Within DFT (r2SCAN), orthorhombic PrPaO4 (#57) is found to have a cell volume per atom of 15.0 A^3/atom. Ge2TeSe (R3m) was studied in DFT (r2SCAN), where its calculated band-gap energy equals 0.41 eV.